Simulation summary

gas-phase dissociation Nb(SiMe3)F4⁺ (rearranged) → Nb(SiMe3)F3 + F⁺
functional: ωB97M-V//ωB97X-D3(BJ)
remark: not checked against measurements
dissociation energy at 0 K: 15.82 eV

monoclinic ZrO2, C_{O}-Cl_{O} complex, charge 0, spin 1/2, on the O site with 4 Zr at a mean 2.21 Å and the O site with 3 Zr at a mean 2.09 Å, about C1 symmetry, nucleus: O with 3 Zr at 2.04 to 2.18 Å, 4.27 Å from the atom with the most spin
functional: DD-PBE0 on HSE06 geometries
remark: this charge is never the stable one; the sign means little, as η is near 1
¹⁷O quadrupolar coupling constant CQ: 0.48 MHz

single In adatom on fully H-passivated 4H-SiC(0001), one H on every outermost Si atom
functional: HSE06+D3(BJ)//r2SCAN+rVV10
remark: the same calculation in r2SCAN+rVV10 missed its lab check on metal adatoms
E_ads (vs. isolated atom, negative = bound): -0.572 eV

C diffusion along the Σ19 (116)[1-10] symmetric tilt grain boundary in bcc Mo
functional: GGA-PBEsol
remark: the same calculation in r2SCAN missed its lab check
C interstitial migration barrier along [1-10]: 1.12 eV
C interstitial migration barrier along [33-1]: 3.48 eV

Mg at the Σ27 (115)[1-10] symmetric tilt grain boundary in fcc Cu, one solute atom per 1.00 nm²
functional: r2SCAN meta-GGA
remark: only its sign was checked against measurements
Rice-Wang strengthening energy per solute atom (positive = strengthening, negative = embrittling), solute in its most stable site on either fracture surface: -0.32 eV
areal change in separation energy caused by the solute, for the most favorable site on either fracture surface: -0.05 J/m^2

gas-phase TaHCl4 + AlH3 ligand-exchange product complex before dissociation into TaH2Cl3 and AlH2Cl, spin multiplicity 1
functional: PW6B95-D3(BJ)//ωB97X-D3(BJ)
remark: not checked against measurements
relative enthalpy ΔH at 298 K (isolated reactants taken as zero): -160.9 kJ mol⁻¹

wurtzite ZnO, In_{Zn}-Li_{Zn} complex, charge 0, atom: O with 2 Zn at 1.96 Å, 1 Li at 2.00 Å and 1 In at 2.02 Å, 2.0 Å from the defect
functional: r2SCAN ΔSCF
remark: such values missed their lab check
O 1s BE shift vs. pristine crystal: -0.10 eV
initial-state contribution to the O 1s core-level shift relative to the perfect crystal: -0.11 eV
final-state relaxation contribution to the O 1s BE shift from the perfect-lattice value: 0.01 eV

ordered Hf0.5Zr0.5O2 (#7), Ga_{Hf}-V_{O} complex, polar orthorhombic phase, Hf and Zr in alternate (001) planes, charge 0, spin 1/2, on the O site with 2 Hf and 1 Zr at a mean 2.11 Å, about C1 symmetry, nucleus: Ga with 5 O at 1.99 to 2.27 Å, part of the defect and with the most spin
functional: r2SCAN on HSE06 geometries
remark: this charge is never the stable one
CQ(⁶⁹Ga): 14.0 MHz
atomic spin population (Voronoi partitioning): 0.425 electrons

α-quartz SiO2 (P3221), Ga on Si's site next to Zr on Si's site, net spin 2 μB at charge +1 and 1 μB at charge 0, in a metastable form at charge +1
functional: r2SCAN meta-GGA
remark: the same atoms are lower as another defect; one charge would lose its carrier to a band; depends on the cell's size
configuration coordinate displacement ΔQ for the +1/0 transition: 0.90 amu^½ Å
largest atomic displacement between the +1 and 0 charge states: 0.08 Å

a free-standing (001) film of 6 cation layers cut from polar orthorhombic (Pca21) Hf0.5Zr0.5O2, polar axis c, Hf and Zr in alternate planes, 1×2 cell, with 2 × (OH⁻ added on the positive face and H⁺ added on the negative face), doped with 2 Lu for Hf and 1 O vacancy per 53 Å² cell, dopants in the outermost cation layer at the polarization's negative face
functional: r2SCAN+rVV10
remark: not checked against measurements; sensitive to the arrangement of H; the k-mesh can miss a band edge; 4f levels left out
ionization energy (IE) of the surface toward which the polarization points: 6.66 eV
ionization energy (IE) at the face with negative polarization charge: 5.64 eV
Eea (positively polarised face): 2.72 eV
electron affinity of the negative polar surface: 1.71 eV
theoretical band-gap energy (counting any surface states): 3.94 eV

amorphous phase of Hf2Si2O5N2, reaction Si-O + HBr → Si-Br + H-O of one molecule with one Si-O bond, at one 1.6 Å bond picked for a low transition state and for a low product, with the attacked Si bonded to 3 O and 1 N, and the leaving O to 1 Si and 1 Hf at an angle of 137° to the bond
functional: PBE0-D3(BJ) on r2SCAN+rVV10 geometries
remark: a learned potential made the glass; the attacked bond doesn't fully break
theoretical zone-center band gap of the reacted supercell: 4.96 eV

SiO2 film on Si3N4, O atom (bonded to 2 Si at 1.61 Å with an angle of 150°; 4.3 Å from the defect's centre; 3.8 Å into the amorphous SiO2 from the interface) at a Si dangling bond (backed by two N and one O) with added O (charge 0; spin moment 1 μB; at the interface) in a stack
functional: HSE06 hybrid DFT
remark: one small model of the interface; a lower structure may be missing
ground-state O partial charge from intrinsic atomic orbitals: -0.91 e